Calculated properties

Within DD-r²SCAN, a vacant F site in calcium fluoride (Fm3̄m) (net spin 1 μB at charge 0 and 0 μB at charge -1) (remark: such values missed their lab check) is found to have a Franck–Condon shift dFC in charge state 0, from the geometry of charge state -1 of 1.34 eV, a Huang–Rhys factor on the q = 0 potential energy surface, starting from the q = -1 structure of 30, an effective vibrational energy ħΩ of the charge 0 state along the 0/-1 configuration coordinate of 38 meV, a Franck–Condon shift dFC in charge state -1, from the geometry of charge state 0 of 1.29 eV, a Huang–Rhys factor on the q = -1 potential energy surface, starting from the q = 0 structure of 29 and an effective vibrational energy ħΩ of the charge -1 state along the 0/-1 configuration coordinate of 38 meV.
The complex formed by a vacant O site and C at the O position in α-quartz silica (P3₂21) (net spin 1 μB at charge +1 and 2 μB at charge 0) was studied in HSE06 (remark: the spin is unsure; a lower electronic state was found; the carrier changes its orbital on the way; from an extrapolated curve; such barriers missed their lab check, and real ones can be far lower), where its classical barrier for electron capture at charge state +1 (configuration-coordinate diagram) equals 0.09 eV and its classical hole capture barrier at charge 0 from the configuration coordinate diagram equals 0.40 eV.
aqueous Al-O scission with H₂PO₄⁻ as the etching species (Al(OH)₂(H₂O)-OAl(OH)₂(H₂O) cluster for Al₂O₃) (3 further explicit waters, etchant at 1 mol/L, a path on which the metal first binds the new group) was studied in ωB97M-V/SMD//B3LYP-D4 (remark: this method missed its lab check; the change with temperature is unreliable; the metal has fewer neighbors than in many solids, so may react far more easily than its film; the metal may hold too few waters; ωB97M-V's barriers on metals are below measured ones; forms with a further bridge, which can be much lower, were left out), where its overall free-energy barrier ΔG‡ (80 °C, largest climb from the reactants or any earlier minimum) equals 33.6 kJ/mol, its log10 of the per-bond transition state theory rate in s⁻¹ at 80 °C in 1 M etchant equals 7.9, its overall free-energy barrier ΔG‡ (160 °C, largest climb from the reactants or any earlier minimum) equals 33.8 kJ/mol and its log10 of the per-bond transition state theory rate in s⁻¹ at 160 °C in 1 M etchant equals 8.9.
the gas-phase dissociative ionization e⁻ + W(CO)4(NCMe) → W(CO)3(NCMe) + CO⁺ + 2 e⁻ (NCMe: acetonitrile) was studied in PBE0-D3(BJ)//ωB97X-D3(BJ) (remark: not checked against measurements), where its thermochemical reaction threshold ΔE(0 K) equals 15.96 eV.
Within r²SCAN+rVV10, PH₃ on a fluorinated monoclinic ZrO₂(001) slab with 7.5 F in bridging sites per nm² (coverage 0.93 per nm², intact) (remark: not checked against measurements) is found to have an adsorption energy (negative if bound) of -0.80 eV.
Within r2SCAN, an O atom (bonded to 2 Ga and 1 Zn; 3.52 Å from the defect) at an O vacancy (charge 0; the missing O was bonded to 4 Zn; nearest metals Zn at 1.6 Å, Zn at 1.8 Å, Zn at 1.8 Å, Zn at 2.9 Å and Zn at 3.1 Å) in amorphous In-Ga-Zn oxide (In:Ga:Zn = 1:3:6) (remark: not checked against measurements; a learned potential made the glass; with the core hole its sign may differ) is found to have an initial-state chemical shift of the O 1s binding energy from its mean in the defect-free film of -0.33 eV and an O 1s binding energy shift in the initial-state approximation, relative to the same atom without the defect of -0.24 eV.
Within PBEsol, a 5-atom Sn cluster on monolayer 1T-PtSe2 (lowest form found, unreacted with the surface) (remark: the same calculation in r2SCAN+rVV10 missed its lab check) is found to have an energy gain per atom on clustering of isolated adatoms (positive if clustering is favourable) of 0.97 eV, an adatom detachment energy (one atom, final state an isolated adatom) of 1.42 eV and an energy required to break up into separate 3- and 2-atom clusters on the surface of 1.98 eV.
A Ga atom (with a share of the trapped electrons; neighbours O at 1.85, 2.01 and 2.08 Å; nearest metal Zn at 2.57 Å; 1.59 Å from the defect) at an O vacancy with one H 2.1 Å away (charge -1; as H on metal; the missing O was bonded to 1 In, 1 Ga and 1 Zn; the metals nearest to the vacant site are Zn at 1.5 Å, Ga at 1.6 Å, In at 2.4 Å, Ga at 3.1 Å and Zn at 3.3 Å) in non-crystalline In–Ga–Zn oxide with [In]:[Ga]:[Zn] = 1:3:2 was studied in HSE06 ΔSCF on r²SCAN geometries (remark: not checked against measurements; a learned potential made the glass; the structure isn't a minimum in HSE06; metals trap two of the electrons, and in HSE06 such forms are almost never as stable as charge +1; without the cell's charged background, about 0.2 eV higher per unit of positive charge), where its ΔBE(Ga 2p) relative to the Ga mean in the defect-free film equals -0.52 eV.
Within RPBE//rev-vdW-DF2, (CH₃)₃CNH₂* → CH₃C(CH₂)(CH₃)NH₂* + H* on Mo(110) precovered with 10.7 NH/nm² (1.12 nm² cell) (remark: the reactant is unbound in this method, so this means little) is found to have a reaction barrier measured from the adsorbed reactant of 1.70 eV.
A Zn atom (neighbours O at 1.93, 1.95 and 2.05 Å; H at 1.72 Å; nearest metal Zn at 2.81 Å; 1.72 Å from the defect) at an O vacancy with one H 3.3 Å away (charge 0; as H on metal; the missing O was bonded to 1 In and 2 Zn; the metals nearest to the vacant site are In at 2.0 Å, In at 2.0 Å, In at 2.6 Å, In at 2.7 Å and In at 3.8 Å) in In-Zn-O in the amorphous phase (In:Zn at. ratio 2:1) was studied in LAK on r²SCAN geometries (remark: a learned potential made the glass; it may ionize in a larger cell; this form is never the stable one in HSE06), where its spin-up minus spin-down s-electron count in the atomic PAW sphere equals 0.005 electrons, its atomic p spin population (PAW sphere) equals 0.011 electrons and its d spin density integrated over the atom's PAW sphere equals 0.005 electrons.
The complex formed by O on a lattice site and Al on a lattice site in cubic diamond (carbon) (charge 0, spin 1/2, about Cs symmetry, nucleus: Al with 1 O at 1.71 Å and 3 C at 1.77 to 1.80 Å, part of the defect, 2.66 Å from the atom with the most spin) was studied in r²SCAN on HSE06 geometries, where its quadrupole coupling constant CQ(²⁷Al) equals 22.9 MHz and its Voronoi spin population of the atom equals 0.006 electrons.
Within G0W0 from r²SCAN + r²SCAN relaxation energies, Ge at the Zn position in ordered Mg₀.₁₂₅Zn₀.₈₇₅Se (F4̄3m) (an ordered alloy, on the 4b site with 4 Se neighbours at a mean 2.47 Å) (remark: the host's gap may be too narrow; not converged with the cell's size; not checked against measurements) is found to have a (2+/+) thermodynamic transition level above the valence band edge of 1.26 eV and a (+/0) thermodynamic transition level above the valence band edge of 1.49 eV.
the clean Ta(110) surface after uptake of 9.8 O atoms/nm² (0.92 nm² cell) was studied in r²SCAN+rVV10, where its Q_Bader (mean, before modification) of surface Ta that ends up bonded to 2 added O equals -0.12 e, its Q_Bader (mean, after modification) of surface Ta bonded to 2 added O equals 0.77 e, its mean Ta–Ta back-bond length before modification, for back bonds that stay intact, surface Ta bonded to 2 of the added O equals 2.825 Å and its mean Ta–Ta back-bond length after modification, intact back bonds of surface Ta bonded to 2 added O equals 2.862 Å.
Within r2SCAN, P at the O position in α-niobium dioxide (on the 16f site with 3 Nb neighbours at a mean 2.04 Å) (remark: a lower state may be missing) is found to have a number of unpaired electrons per defect of charge +1 of 0.0 and a number of unpaired electrons per defect of charge -1 of 0.0.
Within r²SCAN on r²SCAN+rVV10 geometries, a Pbcn HfO₂ (010) slab in vacuum (6 cation layers) (indexed on a 4.9 × 5.7 × 5.2 Å cell, with 1 H2O taken up on each face per 25 Å² cell) (remark: not checked against measurements; it may have no barrier to the lower form; only metastable) is found to have an E − E_ref (ref.: bulk monoclinic P21/c with isolated H₂O at 0 K) of 263.8 meV per cation.
a near-interface V_O–H complex for Hf₀.₅Zr₀.₅O₂/SiO₂ on Si(001) (0.1 Å into the amorphous Hf0.5Zr0.5O2 from interface 2, the first interface of SiO2 with Hf0.5Zr0.5O2) was studied in r2SCAN (remark: one site in one model; shallow levels aren't counted; the passivant doesn't stay bonded at the defect; includes a wider rearrangement of the stack; its depth differs with its charge), where its equilibrium charge state at EF = E_VBM of Si equals 3 e and its stable charge state at the Si CBM equals 1 e.
An O atom (neighbours Ga at 1.91 Å (which has 5 O), Zn at 1.97 Å (4 O), Zn at 2.01 Å (5 O), Zn at 2.06 Å (4 O)) in non-crystalline In–Ga–Zn oxide with [In]:[Ga]:[Zn] = 2:1:2 (defect-free, quenched sample 5, 1 eV broadening, energy scale calibrated to ZnO's measured peak) was studied in LAK with a full core hole on r²SCAN geometries (remark: not checked against measurements; a learned potential made the glass), where its O K-edge absorption intensity at the top of peak 1 of 3 (as a cross section) equals 1.07 Mb, its absolute height of the 2nd of 3 peaks in the oxygen K-edge absorption spectrum equals 0.67 Mb and its O K-edge XANES intensity at the top of peak 3 of 3 (as a cross section) equals 0.52 Mb.
SiH₃N(CH₃)₂(a) → SiH₂N(CH₃)₂(a) + H(a) on Si-terminated t-WSi₂(112) predosed to a coverage of 18.5 W atoms/nm² (1.24 nm² cell) was studied in r²SCAN+rVV10//rev-vdW-DF2 (remark: the same calculation in rev-vdW-DF2 missed its lab check on clean surfaces' barriers; the saddle has no imaginary mode on a rigid slab; the layer is metastable; it binds differently on the clean surface), where its coverage-induced shift of the transition-state energy from its clean-surface value, both relative to the gas phase equals -3.24 eV.
An O atom (bonded to 1 In and 2 Ga; 3.72 Å from the defect) at an O vacancy (charge +2; the missing O was bonded to 1 In and 2 Ga; nearest metals Ga at 2.2 Å, Ga at 2.3 Å, In at 2.5 Å, Ga at 2.8 Å and Ga at 3.6 Å) in In-Ga-O in the amorphous phase (In:Ga at. ratio 1:1) was studied in r2SCAN (remark: not checked against measurements; a learned potential made the glass; without the cell's charged background, about 0.2 eV higher per unit of positive charge; with the core hole its sign may differ), where its initial-state chemical shift of the O 1s binding energy from its mean in the defect-free film equals 0.24 eV and its O 1s binding energy shift in the initial-state approximation, relative to the same atom without the defect equals 0.00 eV.
Within r²SCAN ΔSCF on HSE06 geometries, an O atom (bonded to 1 Hf at 2.06 Å and 2 In at 2.08 to 2.12 Å; 2.6 Å from the defect's centre; 0.5 Å into the amorphous HfO2 from the interface) at an O vacancy with added F (charge +1; 2.3 Å into the amorphous HfO2 from the interface) in a stack of bilayer of a-HfO₂ on top of a-In₂O₃ (remark: atoms' shifts narrowly missed their lab check; one small model of the interface) is found to have an O 1s binding energy shift with respect to the same atom without the defect of 0.56 eV.
Within r2SCAN, an O vacancy with added 2 H near the interface of amorphous ZrO2 on amorphous SiO2 (1.2 Å into the amorphous ZrO2 from interface 1) (remark: one site in one model; shallow levels aren't counted; the passivant doesn't stay bonded at the defect; the defect moves or rebonds away from this site; a nearby site is lower; a lower state of another sort isn't counted) is found to have a stable charge state at the VBM of amorphous ZrO₂ of 4 e and an equilibrium charge state at EF = EC in a-ZrO₂ of 0.00 e.
Within r2SCAN, an O atom (bonded to 3 Ga at 1.84 to 1.99 Å) (the lower in coupling of 2 such) in Ga-Zn-O in the amorphous phase (Ga:Zn at. ratio 5:1) (defect-free, quenched sample 5) (remark: such values missed their lab check; a learned potential made the glass) is found to have a ¹⁷O quadrupole coupling constant (C_Q) of 3.82 MHz and an electric field gradient asymmetry parameter of 0.37.
AlEt3 adsorbed on fluorinated rutile SnO2(110), with 4.7 terminal F and 4.7 bridging F per nm² (coverage 0.78 per nm², reacted: its Al on 2 F, rearranged, and in the adsorbate 1 Al-C bond opened and 1 C-C bond formed) was studied in r²SCAN+rVV10 (remark: electrons probably enter the slab's conduction band, so it's sensitive to the cell and method), where its length of the shortest adsorbate-to-surface Al-F bond equals 1.71 Å.
Si dangling bond with two Si and one O back bonds near the Si(001)/Al₂O₃ interface (0.6 Å into the Si from interface 1, the upper (001) face of Si against Al2O3, total charge 0, reaction: among the atoms of Si-H + HCl, a step that breaks Si-H and O-H and forms Si-Cl, Al-O and H-H) was studied in RPBE (remark: one path at one site in one model; a more direct path may be much lower; the products have a lower arrangement; not checked against measurements), where its reverse activation energy equals 0.58 eV.
Within ωB97M-V//ωB97X-D3(BJ), the gas-phase conversion of Ga(CH₃)₂(OH) to Ga(CH₃)(OH)₂ via protonolysis by H₂O with release of CH₄ is found to have a H(products) − H(reactants) at 298 K of -74.9 kJ/mol, a Gibbs free energy change for the reaction at 100 °C and 1 bar of -68.7 kJ/mol, a Gibbs free energy change for the reaction at 200 °C and 1 bar of -67.3 kJ/mol, a Gibbs free energy change for the reaction at 300 °C and 1 bar of -65.8 kJ/mol and a Gibbs free energy change for the reaction at 400 °C and 1 bar of -64.4 kJ/mol.
gaseous Ru(acac)(CH3)(CO)2 (acac: acetylacetonate) was studied in ωB97X-D3(BJ), where its magnitude of the dipole moment equals 3.52 D.
Within harmonic transition-state theory on RPBE//rev-vdW-DF2, the reaction Al(C2H5)2(EtCp)* → Al(C2H5)2* + (EtCp)* on Al/Ru-terminated RuAl(110) (remark: an adsorbate's ring lies on the surface, and has nearly left its metal) is found to have a decadic logarithm of the forward rate coefficient in s⁻¹ at 200 °C of 13.0, a decadic logarithm of the forward rate coefficient in s⁻¹ at 300 °C of 13.1 and a decadic logarithm of the forward rate coefficient in s⁻¹ at 400 °C of 13.1.
Within PBE0-D3(BJ)//ωB97X-D3(BJ), the gas-phase dissociative ionization e⁻ + Te(tBu)Cl → TeCl + tBu⁺ + 2 e⁻ (remark: not checked against measurements) is found to have a thermochemical reaction threshold ΔE(0 K) of 8.73 eV.
Within r²SCAN ΔSCF on r²SCAN+rVV10 geometries, a surface W atom (bonded to 10 W, and to 2 C and Ru of the adsorbate; level with the adsorbate-free surface's top heavy atom) beside intact adsorbed (2,4-dimethylpentadienyl)(ethylcyclopentadienyl)ruthenium on pristine W(110) (coverage 0.88 per nm²) (remark: its lab check passed, but had no case like this; partly dissociated, with a bond stretched by over 18%) is found to have a W 4f7/2 binding energy (referenced to the Fermi level, calibrated to one measured line) of 31.27 eV, a W 4f7/2 BE shift from the substrate signal of -0.13 eV, an initial-state contribution to the W 4f7/2 core-level shift relative to the substrate peak of -0.01 eV and a final-state (screening) contribution to the W 4f7/2 binding energy shift from the substrate line of -0.12 eV.
the aqueous cleavage of the Cd-S bond of Cd(OH)(H2O)2-SH (a cluster model of CdS) by OH⁻ (3 further explicit waters, etchant at 1 mol/L, hydrolysis) was studied in ωB97M-V/SMD//B3LYP-D4 (remark: this method missed its lab check; includes the metal's uptake of water; the metal may hold too few waters), where its G_rel of the reactant complex (RC) at 25 °C, with the infinitely separated reactants set to zero equals -16.5 kJ/mol, its free-energy barrier from the separated reactants for Cd–O bond formation and Cd–S bond cleavage at 25 °C equals 44.3 kJ/mol and its ΔG(separated reactants → product complex) at 25 °C equals 38.2 kJ/mol.
Hf on La's site next to interstitial H in hexagonal La2O3 (P-3m1) (charge 0, at a 4-fold site of O, Cs symmetry, atom: the defect's H, with 6 La and 6 O as neighbours) was studied in r2SCAN, where its largest principal self-force constant with all other atoms frozen equals 4.23 eV/Å², its middle eigenvalue of the on-site force-constant matrix with all other atoms held fixed equals 3.00 eV/Å², its smallest eigenvalue of the on-site force-constant matrix with all other atoms held fixed equals 2.29 eV/Å² and its H − D isotopic difference in harmonic zero-point vibrational energy (ZPVE) equals 49 meV.
Within r²SCAN+rVV10, HfO₂ (polar orthorhombic Pca2₁) doped with La on 12.5% of the cation sublattice and charge-balanced by vacancies on 3.12% of O sites (clamped to the polar phase's (001) plane at +2% biaxial strain, in its own lowest orientation, one quasi-random Hf28La4O62 cell) (remark: not checked against measurements) is found to have a shortest cell edge in the pseudocubic setting of 5.042 Å, an intermediate pseudocubic lattice parameter of 5.196 Å and a pseudocubic long-axis length of 5.374 Å.